formula, space group, method, remark, Debye temperature Θ_D from the average sound velocity [K]
HgHfF6, R-3, DFT-r2SCAN, doubtful: it relaxed to a cell whose proportions differ from the given one's by over 8%, 164.0